Calculated properties

aluminium nitride, (S(N)–Be(Al)) defect complex, charge +1, spin 1/2, about Cs symmetry, nucleus: Be with 2 N at 1.63 Å and 1 S at 2.04 Å, part of the defect, 2.5 Å from the atom with the most spin; DD-PBE0 on HSE06 geometries; ⁹Be isotropic hyperfine interaction constant a: 1.71 MHz; ⁹Be anisotropic hyperfine parameter b (A∥ = a + 2b): -0.66 MHz; e²qQ/h (⁹Be): -2.15 MHz; spin density integrated over the atom's Voronoi cell: 0.011 electrons